Calculations on W(NtBu)2(NMe2)2 adsorbed on bare Pd(111) (molecularly adsorbed at 0.61 per nm²) with r²SCAN+rVV10 yield a shortest N(adsorbate)-Pd(surface) bond length of 2.11 Å, a largest change in W-N bond length on adsorption of 0.114 Å, a largest change in C-N bond length on adsorption of 0.035 Å and a largest change in C-H bond length on adsorption of 0.018 Å.